Q: What does PBE give for the (010) facet of orthorhombic TiW [Cmmm, #65] (11.4 Å thin film)?
A: The density of states within about 0.2 eV of the Fermi energy is 1.454 states/eV per atom.